First-principles data

| Compound | Space group | Case | Theory | Remark | Result |
|---|---|---|---|---|---|
| Cl6 Cs1 In1 Na2 | R3, rhombohedral | - | PET-OMAD-S (machine-learned potential) | - | volume 28.5 Å³/atom |
| C2 Hf1 Ti2 | R-3m, rhombohedral | - | GGA-PBEsol | - | resistivity times mean free path, ρλ (in the basal plane) 14.97 10⁻¹⁶ Ω m²; resistivity times mean free path, ρλ (along c) 27.39 10⁻¹⁶ Ω m²; Poisson's ratio (Hill average) 0.305 |
| MgSiPSb | I212121 | - | BEEF-vdW | - | hole mass (harmonic mean over directions) 0.286 m_e; shear modulus (Hill average) 26.37 GPa; Young's modulus (Hill average) 67.92 GPa; Poisson's ratio (Hill average) 0.288; longitudinal speed of sound in a polycrystal 5.166 km/s |
| Ag1 Cu5 | F-43m, cubic | - | MS-B86bl | - | energy of formation 0.13 eV/atom |
| Ba1 Cd1 O2 | P3121, trigonal | - | HSE | - | calculated band gap 3.01 eV |
| As4 B1 In4 Sb1 | R3m, rhombohedral | at 3 GPa | r²SCAN | - | volume 25.7 Å³/atom |
| Ga1 In1 N4 Sc2 | P3m1, trigonal | +1.6% uniaxial strain along [0001] | PBEsol on HSE06 bands with spin–orbit coupling | - | electron mobility at 300 K (mean over directions) 510.5 cm²/(V s); electron mobility at 300 K (along the stress) 291.4 cm²/(V s); electron mobility at 300 K (across the stress, on average) 620.1 cm²/(V s); hole mobility at 300 K (mean over directions) 22.88 cm²/(V s); hole mobility at 300 K (along the stress) 0.040 cm²/(V s); hole mobility at 300 K (across the stress, on average) 34.30 cm²/(V s) |
| platinum digermanide | Fm-3m, cubic | - | HSE03 | without LO-TO splitting | top optical phonon 173 cm-1 |
| F3 O4 Sb1 Sn3 | R3, rhombohedral | - | SevenNet-0 (machine-learned potential) | - | lowest optical phonon at the zone centre (negative if imaginary) 50.12 cm⁻¹ |
| Al2 Au1 Cu9 | P-3m1, trigonal | - | MACE-MPA-0 (machine-learned potential) | - | volume 12.9 Å³/atom |
| Al1 As1 P1 Sc1 | P3m1, trigonal | - | MACE-MPA-0 (machine-learned potential) | without LO-TO splitting | top optical phonon 375 cm-1 |
| Ag3 Au1 Sc2 | P4mm, tetragonal | - | GGA-PBEsol | - | density of states within about 0.2 eV of the Fermi level 0.389 states/eV per atom; shear modulus (Hill average) 43.88 GPa; Young's modulus (Hill average) 116.5 GPa; elastic constant C11 135.0 GPa; elastic constant C12 110.5 GPa; elastic constant C13 80.79 GPa |
| Na4Au2PBi | Amm2 | - | GGA-PBEsol | doubtful: the gap is so narrow that the bands may be inverted | mean electron mass 0.10 m_e |
| VCu3 | Pm-3m | - | SevenNet-l3i5 (machine-learned potential) | - | volume 12.6 Å³/atom |
| MoGaO4 | Cmmm | - | GGA-PBEsol | - | elastic Debye temperature 651.4 K |
| Ba1 Ra1 Se2 | Pmmm, orthorhombic | 3 + 3 superlattice | r²SCAN | - | energy of formation -2.31 eV/atom |